Relaxed structures from a DFT study of Zn on W's site at the 1/2⟨111⟩ 71° mixed dislocation in W (Im-3m)

They can include metastable forms and reference structures, such as a clean host or a free molecule. Learned potentials proposed many of the starting structures, and made any amorphous part.

The defect in the dipole's cell (W608Zn), relaxed in PBEsol with the first 426 atoms held:
609
Lattice="37.532 0 -0.4553 1.2473 31.2353 0.4388 0 0 8.1959" pbc="T T T"
W 36.922 8.81 -0.157
W 33.022 10.916 -0.154
W 36.726 13.341 -0.213
W 25.342 1.913 -0.13
W 33.29 2.059 -0.055
W 29.279 4.149 -0.1
W 21.42 4.219 -0.142
W 37.208 4.397 -0.07
W 25.363 6.362 -0.116
W 33.159 6.452 -0.11
W 17.566 6.561 -0.118
W 29.231 8.595 -0.12
W 21.526 8.669 -0.101
W 25.385 10.83 -0.106
W 17.797 11.057 -0.054
W 29.192 13.066 -0.135
W 21.614 13.177 -0.065
W 37.399 0.061 0.01
W 13.908 8.953 -0.039
W 6.756 9.249 0.12
W 10.371 11.446 0.058
W 2.994 11.273 0.212
W 26.29 24.372 0.174
W 22.369 26.709 0.159
W 22.564 31.059 0.244
W 3.523 6.744 0.343
W 26.559 28.706 0.284
W 30.724 26.583 0.443
W 30.574 30.956 0.372
W 3.838 2.419 0.469
W 34.691 28.949 0.456
W 7.907 4.784 0.565
W 35.304 20.107 0.642
W 34.958 24.601 0.555
W 20.04 2.066 0.737
W 11.978 2.424 0.666
W 35.546 11.012 0.735
W 35.432 15.554 0.689
W 31.661 17.626 0.715
W 31.445 22.164 0.694
W 27.98 1.911 0.811
W 24.043 4.155 0.781
W 31.907 4.207 0.823
W 16.131 4.413 0.751
W 27.957 6.356 0.797
W 20.171 6.474 0.792
W 35.771 6.537 0.798
W 12.288 6.76 0.789
W 24.091 8.611 0.802
W 31.803 8.641 0.783
W 16.423 8.842 0.838
W 27.934 10.818 0.79
W 20.313 10.959 0.836
W 24.13 13.098 0.822
W 31.718 13.124 0.751
W 27.919 15.289 0.785
W 24.166 17.601 0.849
W 27.91 19.725 0.782
W 35.968 2.169 0.872
W 12.826 11.303 0.92
W 20.399 15.504 0.876
W 24.369 22.143 0.865
W 9.076 9.259 1.008
W 1.271 26.945 0.972
W 5.451 11.428 1.072
W 1.678 13.475 1.123
W 1.591 18.018 1.079
W 25.101 26.576 1.12
W 21.138 28.942 1.104
W 1.912 8.925 1.174
W 25.244 30.956 1.188
W 2.36 4.516 1.311
W 6.277 6.861 1.318
W 29.261 28.708 1.277
W 33.258 31.059 1.315
W 2.561 0.18 1.399
W 6.558 2.53 1.437
W 29.542 24.377 1.395
W 33.459 26.722 1.402
W 37.383 29.07 1.386
W 37.806 20.226 1.523
W 33.908 22.313 1.539
W 37.581 24.701 1.46
W 14.682 2.297 1.61
W 10.719 4.663 1.593
W 34.229 13.221 1.635
W 37.92 15.684 1.569
W 34.142 17.763 1.59
W 30.37 19.81 1.641
W 22.698 1.971 1.667
W 30.627 1.967 1.747
W 26.66 4.128 1.707
W 18.784 4.309 1.671
W 34.549 4.293 1.742
W 22.768 6.404 1.702
W 30.556 6.389 1.712
W 14.949 6.658 1.708
W 26.66 8.584 1.707
W 18.968 8.748 1.732
W 34.368 8.715 1.682
W 30.483 10.849 1.685
W 22.843 10.88 1.731
W 26.659 13.057 1.709
W 30.436 15.331 1.663
W 26.661 17.521 1.716
W 26.745 21.979 1.705
W 11.452 9.096 1.848
W 15.3 11.17 1.795
W 19.111 13.28 1.779
W 22.894 15.396 1.759
W 22.994 19.936 1.793
W 7.911 11.514 1.931
W 23.532 24.479 1.924
W 4.376 9.074 2.019
W 4.16 13.613 1.998
W 23.842 28.814 2.048
W 19.877 31.177 2.043
W 0.517 11.131 2.072
W 27.912 26.455 2.149
W 27.909 30.916 2.146
W 0.861 6.637 2.158
W 31.981 28.82 2.245
W 35.952 31.177 2.249
W 1.129 2.289 2.257
W 5.096 4.655 2.27
W 36.144 26.841 2.329
W 9.261 2.533 2.429
W 36.43 22.428 2.415
W 32.297 24.494 2.371
W 17.369 2.176 2.541
W 9.531 6.867 2.54
W 36.726 13.341 2.519
W 32.94 15.429 2.542
W 36.627 17.897 2.471
W 32.826 19.965 2.501
W 25.342 1.913 2.602
W 29.279 4.149 2.632
W 21.42 4.219 2.59
W 13.451 4.529 2.555
W 25.363 6.362 2.616
W 33.159 6.452 2.622
W 17.566 6.561 2.614
W 29.231 8.595 2.612
W 21.526 8.669 2.631
W 36.922 8.81 2.575
W 25.385 10.83 2.626
W 33.022 10.916 2.578
W 29.192 13.066 2.597
W 25.4 15.314 2.639
W 29.167 17.53 2.582
W 29.065 21.989 2.593
W 37.399 0.061 2.742
W 33.29 2.059 2.677
W 37.208 4.397 2.662
W 13.908 8.953 2.693
W 17.797 11.057 2.678
W 21.614 13.177 2.667
W 21.683 17.723 2.705
W 25.449 19.793 2.655
W 10.371 11.446 2.79
W 2.529 29.18 2.769
W 6.756 9.249 2.852
W 2.994 11.273 2.944
W 2.88 15.809 2.904
W 26.289 24.372 2.905
W 22.369 26.709 2.891
W 26.559 28.706 3.016
W 22.564 31.059 2.976
W 3.523 6.744 3.075
W 30.574 30.956 3.104
W 3.838 2.419 3.201
W 30.724 26.583 3.175
W 34.69 28.949 3.188
W 7.907 4.784 3.297
W 34.958 24.601 3.287
W 11.978 2.424 3.398
W 35.432 15.554 3.421
W 31.661 17.626 3.447
W 35.304 20.107 3.374
W 31.445 22.164 3.426
W 27.98 1.911 3.543
W 20.04 2.066 3.469
W 24.043 4.155 3.513
W 16.131 4.413 3.483
W 27.957 6.356 3.529
W 20.171 6.474 3.524
W 35.771 6.537 3.53
W 12.288 6.76 3.521
W 24.091 8.611 3.534
W 31.803 8.641 3.515
W 27.934 10.818 3.522
W 35.546 11.012 3.467
W 31.718 13.124 3.483
W 27.919 15.289 3.517
W 27.909 19.725 3.514
W 35.968 2.169 3.604
W 31.907 4.207 3.555
W 16.423 8.842 3.57
W 20.313 10.959 3.568
W 24.13 13.098 3.554
W 20.399 15.504 3.608
W 24.166 17.601 3.581
W 24.369 22.143 3.597
W 9.076 9.259 3.741
W 12.826 11.303 3.652
W 1.271 26.945 3.704
W 5.451 11.428 3.804
W 1.591 18.018 3.811
W 21.138 28.942 3.835
W 1.912 8.925 3.906
W 1.678 13.475 3.855
W 25.101 26.576 3.852
W 25.244 30.956 3.92
W 2.36 4.516 4.043
W 6.277 6.861 4.05
W 29.261 28.708 4.009
W 33.258 31.059 4.047
W 2.561 0.18 4.131
W 29.542 24.378 4.127
W 33.459 26.722 4.134
W 37.383 29.07 4.118
W 6.558 2.53 4.169
W 37.581 24.701 4.192
W 14.682 2.297 4.342
W 10.719 4.663 4.325
W 37.92 15.684 4.301
W 34.142 17.763 4.322
W 37.806 20.226 4.255
W 33.908 22.313 4.271
W 22.698 1.971 4.399
W 26.66 4.128 4.439
W 18.784 4.309 4.403
W 22.768 6.404 4.434
W 30.556 6.389 4.444
W 14.949 6.658 4.44
W 26.66 8.584 4.439
W 34.368 8.715 4.414
W 30.483 10.849 4.417
W 26.659 13.057 4.441
W 34.229 13.221 4.367
W 30.436 15.331 4.395
W 26.661 17.521 4.448
W 30.37 19.81 4.373
W 26.745 21.979 4.436
W 30.627 1.967 4.479
W 34.549 4.293 4.474
W 18.968 8.748 4.464
W 22.843 10.88 4.463
W 15.3 11.17 4.526
W 19.111 13.28 4.511
W 22.894 15.396 4.491
W 22.995 19.936 4.525
W 11.452 9.096 4.58
W 7.911 11.514 4.663
W 4.16 13.613 4.73
W 23.532 24.479 4.656
W 4.376 9.074 4.751
W 0.517 11.131 4.804
W 23.842 28.814 4.78
W 19.877 31.177 4.775
W 0.861 6.637 4.89
W 27.912 26.455 4.881
W 27.908 30.916 4.878
W 1.129 2.289 4.989
W 5.096 4.655 5.002
W 31.981 28.82 4.977
W 35.952 31.177 4.981
W 36.43 22.428 5.147
W 32.297 24.494 5.102
W 36.144 26.841 5.061
W 9.261 2.533 5.161
W 36.627 17.897 5.203
W 32.826 19.965 5.233
W 25.342 1.913 5.334
W 17.369 2.176 5.273
W 21.42 4.219 5.322
W 13.451 4.529 5.287
W 25.363 6.362 5.348
W 17.566 6.561 5.346
W 9.53 6.866 5.272
W 29.231 8.595 5.344
W 36.922 8.81 5.307
W 33.022 10.916 5.31
W 29.192 13.066 5.329
W 36.726 13.341 5.251
W 32.94 15.429 5.274
W 29.167 17.53 5.314
W 29.065 21.989 5.325
W 33.29 2.059 5.409
W 29.279 4.149 5.364
W 37.207 4.397 5.394
W 33.159 6.452 5.354
W 21.526 8.669 5.363
W 13.908 8.953 5.425
W 25.385 10.83 5.358
W 17.797 11.057 5.41
W 21.614 13.177 5.399
W 25.4 15.314 5.371
W 21.683 17.723 5.437
W 25.449 19.793 5.387
W 37.399 0.061 5.474
W 10.371 11.446 5.522
W 2.529 29.18 5.501
W 6.756 9.249 5.584
W 2.88 15.809 5.636
W 26.29 24.372 5.637
W 22.369 26.709 5.623
W 2.994 11.273 5.676
W 26.559 28.706 5.748
W 22.564 31.059 5.708
W 3.523 6.744 5.807
W 30.574 30.956 5.836
W 3.838 2.419 5.933
W 30.724 26.583 5.907
W 34.69 28.949 5.92
W 7.907 4.784 6.029
W 34.958 24.601 6.019
W 11.978 2.424 6.13
W 35.304 20.107 6.106
W 20.04 2.066 6.201
W 24.043 4.155 6.245
W 16.131 4.413 6.215
W 31.803 8.641 6.246
W 35.546 11.012 6.199
W 31.718 13.124 6.215
W 27.919 15.289 6.249
W 35.432 15.554 6.153
W 31.661 17.626 6.179
W 27.909 19.725 6.246
W 31.445 22.164 6.158
W 27.98 1.911 6.275
W 35.968 2.169 6.336
W 31.907 4.207 6.287
W 27.957 6.356 6.261
W 20.171 6.474 6.256
W 35.771 6.537 6.262
W 12.288 6.76 6.253
W 24.091 8.611 6.266
W 16.423 8.842 6.302
W 27.934 10.818 6.254
W 20.313 10.959 6.3
W 24.13 13.098 6.286
W 20.399 15.504 6.34
W 24.166 17.601 6.313
W 24.369 22.143 6.329
W 12.826 11.303 6.384
W 1.271 26.945 6.436
W 9.076 9.26 6.472
W 5.451 11.428 6.536
W 1.591 18.018 6.543
W 1.912 8.925 6.638
W 1.678 13.475 6.587
W 25.101 26.576 6.584
W 21.138 28.942 6.567
W 29.261 28.708 6.741
W 25.244 30.956 6.652
W 2.36 4.516 6.775
W 6.277 6.861 6.782
W 33.258 31.059 6.779
W 2.561 0.18 6.863
W 6.558 2.53 6.901
W 29.542 24.377 6.859
W 37.581 24.701 6.924
W 33.459 26.722 6.866
W 37.383 29.07 6.85
W 37.92 15.684 7.033
W 37.806 20.226 6.987
W 33.908 22.313 7.003
W 22.698 1.971 7.132
W 14.682 2.297 7.074
W 18.784 4.309 7.135
W 10.719 4.663 7.057
W 34.368 8.715 7.146
W 30.483 10.849 7.149
W 34.229 13.221 7.099
W 30.436 15.331 7.127
W 34.142 17.763 7.054
W 30.37 19.81 7.105
W 30.627 1.967 7.211
W 26.66 4.128 7.171
W 34.549 4.293 7.206
W 22.768 6.404 7.166
W 30.556 6.389 7.176
W 14.949 6.658 7.172
W 26.66 8.584 7.171
W 18.968 8.748 7.196
W 22.843 10.88 7.195
W 26.659 13.057 7.173
W 19.111 13.28 7.243
W 22.894 15.396 7.223
W 26.661 17.521 7.18
W 26.745 21.979 7.169
W 11.452 9.096 7.312
W 15.3 11.17 7.259
W 22.995 19.936 7.257
W 7.911 11.514 7.395
W 23.532 24.479 7.388
W 4.376 9.074 7.483
W 0.517 11.131 7.536
W 4.16 13.613 7.462
W 23.842 28.814 7.512
W 19.877 31.177 7.507
W 0.861 6.637 7.622
W 27.912 26.455 7.613
W 27.909 30.916 7.61
W 1.129 2.289 7.721
W 5.096 4.655 7.734
W 31.981 28.82 7.709
W 35.952 31.177 7.713
W 32.297 24.494 7.835
W 36.144 26.841 7.793
W 9.261 2.532 7.893
W 36.627 17.897 7.935
W 36.43 22.428 7.879
W 17.369 2.176 8.005
W 13.451 4.529 8.019
W 9.531 6.866 8.004
W 32.94 15.429 8.006
W 29.167 17.53 8.046
W 32.826 19.965 7.965
W 25.4 15.314 8.103
W 25.449 19.793 8.119
W 29.065 21.989 8.057
W 21.683 17.723 8.169
W 2.529 29.18 8.234
W 2.88 15.809 8.368
W 6.653 13.708 0.131
W 7.911 0.323 0.568
W 15.942 0.061 0.671
W 16.619 13.394 0.892
W 16.707 17.961 0.936
W 20.521 20.069 0.919
W 9.16 13.718 0.997
W 12.927 15.845 0.956
W 9.163 18.184 1.004
W 5.341 20.392 1.029
W 12.964 20.384 0.968
W 1.454 22.523 1.032
W 16.85 22.491 0.982
W 9.191 22.653 0.989
W 20.872 24.581 1.006
W 5.267 24.849 1.003
W 13.037 24.809 0.995
W 17.034 26.929 1.043
W 9.162 27.109 1.007
W 5.193 29.272 0.968
W 13.122 29.265 1.047
W 5.385 15.908 1.051
W 10.575 0.281 1.526
W 15.421 15.735 1.838
W 19.199 17.848 1.822
W 11.654 13.64 1.864
W 7.902 15.95 1.93
W 11.693 18.141 1.894
W 15.506 20.277 1.88
W 7.886 20.422 1.927
W 19.398 22.397 1.877
W 4.019 22.598 1.931
W 11.729 22.628 1.937
W 15.649 24.767 1.926
W 7.862 24.88 1.919
W 3.915 27.031 1.891
W 11.779 27.084 1.935
W 7.84 29.327 1.904
W 4.105 18.115 1.963
W 19.687 26.825 1.963
W 15.78 29.172 1.977
W 5.246 0.281 2.341
W 13.255 0.18 2.469
W 14.136 13.516 2.74
W 17.91 15.62 2.723
W 10.419 15.928 2.805
W 14.202 18.07 2.777
W 6.632 18.174 2.847
W 18.023 20.185 2.767
W 10.435 20.407 2.818
W 21.911 22.286 2.752
W 6.6 22.644 2.832
W 14.296 22.569 2.813
W 18.253 24.675 2.83
W 2.661 24.787 2.823
W 10.456 24.879 2.829
W 6.544 27.091 2.812
W 10.478 29.324 2.842
W 6.654 13.71 2.863
W 2.799 20.323 2.868
W 14.394 27.011 2.853
W 18.452 29.062 2.904
W 7.912 0.323 3.301
W 15.942 0.061 3.404
W 16.62 13.394 3.624
W 9.16 13.718 3.729
W 12.928 15.845 3.689
W 16.707 17.96 3.668
W 9.167 18.191 3.739
W 20.52 20.069 3.652
W 12.978 20.356 3.717
W 16.842 22.49 3.717
W 9.159 22.654 3.741
W 20.871 24.581 3.738
W 5.266 24.848 3.736
W 13.054 24.836 3.746
W 9.166 27.102 3.742
W 5.193 29.272 3.7
W 5.385 15.908 3.784
W 5.339 20.393 3.763
W 1.454 22.523 3.765
W 17.034 26.93 3.777
W 13.123 29.265 3.78
W 10.576 0.281 4.258
W 11.655 13.64 4.596
W 15.421 15.735 4.569
W 19.199 17.847 4.554
W 11.689 18.14 4.622
W 15.508 20.28 4.607
W 19.397 22.397 4.608
W 11.73 22.628 4.619
W 7.864 24.885 4.645
W 3.915 27.031 4.623
W 7.84 29.327 4.635
W 7.902 15.951 4.661
W 4.104 18.116 4.695
W 7.888 20.419 4.654
W 4.018 22.598 4.662
W 15.651 24.762 4.652
W 19.687 26.825 4.694
W 11.775 27.084 4.662
W 15.78 29.173 4.708
W 5.246 0.281 5.074
W 13.256 0.18 5.201
W 14.137 13.515 5.472
W 17.91 15.62 5.455
W 10.42 15.927 5.538
W 14.206 18.063 5.512
W 18.021 20.184 5.5
W 21.912 22.286 5.485
W 6.543 27.09 5.546
W 6.654 13.71 5.595
W 6.631 18.175 5.581
W 2.798 20.323 5.6
W 10.449 20.434 5.569
W 6.591 22.645 5.567
W 14.264 22.57 5.565
W 18.252 24.676 5.563
W 2.661 24.787 5.556
W 10.472 24.851 5.58
W 14.4 27.018 5.588
W 18.452 29.063 5.637
W 10.479 29.323 5.575
W 7.912 0.322 6.032
W 15.943 0.062 6.136
W 16.62 13.393 6.356
W 12.926 15.846 6.42
W 16.707 17.962 6.4
W 20.52 20.07 6.383
W 12.986 20.342 6.442
W 16.852 22.491 6.442
W 5.194 29.271 6.432
W 9.16 13.719 6.461
W 5.386 15.909 6.515
W 9.163 18.182 6.464
W 5.341 20.392 6.493
W 1.452 22.524 6.497
W 9.142 22.655 6.464
W 20.87 24.581 6.47
W 5.268 24.85 6.467
W 13.063 24.851 6.469
W 17.034 26.928 6.507
W 9.16 27.11 6.467
W 13.122 29.264 6.511
W 10.575 0.281 6.99
W 11.655 13.639 7.328
W 15.42 15.737 7.301
W 19.2 17.847 7.286
W 15.506 20.28 7.342
W 19.395 22.397 7.341
W 7.903 15.953 7.394
W 4.104 18.115 7.427
W 11.691 18.141 7.356
W 7.888 20.421 7.388
W 4.021 22.598 7.394
Zn 11.729 22.629 7.375
W 15.649 24.764 7.386
W 7.864 24.882 7.38
W 19.688 26.826 7.426
W 3.914 27.032 7.355
W 11.777 27.082 7.396
W 15.779 29.171 7.44
W 7.841 29.325 7.369
W 5.245 0.282 7.805
W 13.255 0.179 7.933
W 14.136 13.517 8.204
W 17.91 15.621 8.187
W 14.207 18.06 8.247
W 18.021 20.184 8.232
W 21.913 22.286 8.216
W 10.42 15.928 8.27
W 6.632 18.176 8.312
W 2.8 20.323 8.332
W 10.427 20.393 8.291
W 6.589 22.644 8.302
W 14.314 22.569 8.286
W 18.251 24.677 8.295
W 2.662 24.786 8.287
W 10.447 24.894 8.301
W 14.401 27.019 8.324
W 6.544 27.089 8.278
W 10.479 29.322 8.307
W 18.451 29.062 8.369
